the gas-phase reaction GeH3(OiPr) → GeH3(OH) + propene was studied in ωB97M-V//PBE0-D3(BJ) (remark: not checked against measurements), where its ΔH‡ (298 K), one step equals 255.1 kJ/mol, its ΔG‡ (298 K, 1 bar), one step equals 252 kJ/mol, its ΔG‡ (500 K, 1 bar), one step equals 251 kJ/mol and its ΔG‡ (700 K, 1 bar), one step equals 250 kJ/mol.
the gas-phase reaction PH2(NHMe) → PH + MeNH2 was studied in PBE0-D3(BJ) (remark: not checked against measurements; the products need a change of spin), where its ΔH‡ (298 K), one step equals 221.9 kJ/mol and its entropy change from reactants to transition state at 298 K and 1 bar, one step equals -2 J/(mol K).
Within r2SCAN-D4//ωB97X-D3(BJ), CuCl + Si$_2$Cl$_6$ → Cu(SiCl$_3$) + SiCl$_4$ (silylation, gas phase) (remark: not checked against measurements; the saddle lies below the separated products) is found to have a Δ‡H at 298 K (singlet PES, referenced to separated reactants) of -61.1 kJ/mol.
Within PBE0-D3(BJ), the gas-phase reaction SbH2(SMe) → SbH + MeSH (remark: not checked against measurements; the products need a change of spin) is found to have a ΔH‡ (298 K), one step of 146.9 kJ/mol and an entropy change from reactants to transition state at 298 K and 1 bar, one step of 5 J/(mol K).